Computed values

Q: What does DFT (PBEsol) give for PbCdSn$_2$Te$_3$Se (Pmmm, orthorhombic)?
A: The mean distance from Te to its 6 nearest neighbours is 3.116 Å.

Q: What does HSE06 hybrid DFT give for the (110) face of yttrium scandium nitride (YScN$_2$) (I4$_1$/amd, tetragonal) (16.6 Å film)?
A: The ionization potential is 3.55 eV.

Task: estimate the HSE06 hybrid DFT result for intermetallic Y$_2$Cu$_3$AlGa (Cm, monoclinic).
Answer: volume 18.5 Å³/atom

Task: estimate the r2SCAN+rVV10 result for N at the O position (site 2 of 4) in VP$_2$O$_7$ (P1, triclinic) (1 in 28).
Answer: calculated gap between filled and empty levels 1.094 eV

Q: What does r2SCAN+D3(BJ) give for zirconium tantalum telluride (Zr$_2$TaTe$_6$) (C2/m, monoclinic)?
A: The volume is 29.4 Å³/atom.

Q: What does HSE06 hybrid DFT give for copper indium tin antimonide (Cu$_4$In$_3$Sn$_3$Sb$_2$) (Cm, monoclinic)?
A: The calculated band gap is 0.00 eV.

Task: estimate the DFT (PBEsol) result for ordered Ga$_{0.25}$Al$_{0.75}$As$_{0.25}$Sb$_{0.75}$ (P3m1, trigonal).
Answer: lowest optical phonon at the zone centre (negative if imaginary) 39.40 cm⁻¹

Q: What does HSE06 hybrid DFT give for Al at the Ge position in Ni$_5$GeSi (P4/mmm, tetragonal) (1 in 4)?
A: The substitution energy is -0.55 eV.

Task: estimate the HSEsol result for the (010) face of tin mercury selenide (Sn$_5$HgSe$_6$) (C2/m, monoclinic) (12.5 Å film) (remark: doubtful).
Answer: calculated band gap 0.78 eV

Task: estimate the PET-OMat-S (machine-learned potential) result for MoCo$_3$SiGe$_3$ (P1, triclinic).
Answer: bulk modulus 157 GPa

Task: estimate the r2SCAN meta-GGA result for a neutral Cd vacancy (site 2 of 3) in Cd3Zn4O7 (R3m) (42-atom cell, from the pure elements).
Answer: formation energy 5.39 eV

Task: estimate the r2SCAN+D4 result for the (10-10) surface of Cs2CaCdI6 (P-3m1) (14.3 Å film).
Answer: electron affinity 2.78 eV

Q: What does PBEsol+U give for a (001) film of MgY2Se3 (about 9 Å thick (on the ordered crystal's own axes), with Dy for the outermost Y)?
A: The magnetic moment is 1.49 μB/atom.

Q: What does DFT (PBEsol) give for N at the C position in TiSiC$_2$ (P$\bar{4}$m2, tetragonal) (1 in 16) (remark: doubtful)?
A: The net spin moment of the cell is 0.000 μB and the largest spin moment on one atom is 0.000 μB.

Task: estimate the r2SCAN+D3(BJ) result for Ta substituting for Nb (site 1 of 2) in Hf2ZrNb2S10 (P3m1) (1 in 6).
Answer: density of states within about 0.4 eV of the Fermi level 0.305 states/eV per atom

Task: estimate the DFT (PBEsol) result for Hf$_4$CN (Cmmm, orthorhombic).
Answer: density of states within about 0.4 eV of the Fermi level 0.493 states/eV per atom

Q: What does SCAN0 give for chromium gold fluoride (CrAuF$_6$) (R$\bar{3}$, rhombohedral) (remark: doubtful)?
A: The calculated widest gap near the Fermi level is 3.549 eV.

Q: What does HSE06 hybrid DFT give for the (10-10) surface of MgCu3Ga2 (P63/mmc) (3.6 Å film)?
A: The calculated band gap is 0.00 eV.

Task: estimate the DFT (PBEsol) result for ordered HfPtZn$_{0.25}$Cd$_{0.75}$ (P$\bar{1}$, triclinic).
Answer: volume 17.9 Å³/atom

Q: What does MS-B86bl give for a thin (110)-oriented layer of ordered Zr$_{0.5}$Ti$_{0.5}$O$_2$ (about 7 Å thick ({100} on the underlying tetragonal axes))?
A: The ionization potential is 7.43 eV.

Task: estimate the HSE06 hybrid DFT result for the (11-20) surface of In4P3Sb (R3m) (6.4 Å film).
Answer: calculated smallest direct gap 1.184 eV

Q: What does DFT (PBEsol) give for intermetallic Ta$_5$Mo$_3$ (P4/mmm, tetragonal)?
A: The bulk modulus is 235 GPa.

Q: What does PET-OMat-S (machine-learned potential) give for the intermetallic FeRhCo$_2$ (100) surface (I$\bar{4}$m2, tetragonal) (5.4 Å film)?
A: The surface energy is 2.37 J/m2.

Q: What does HSE06@PBE give for the ordered PbS$_{0.5}$Se$_{0.25}$Te$_{0.25}$ (100) surface (C2/m, monoclinic) (14.0 Å film)?
A: The calculated band gap is 1.71 eV.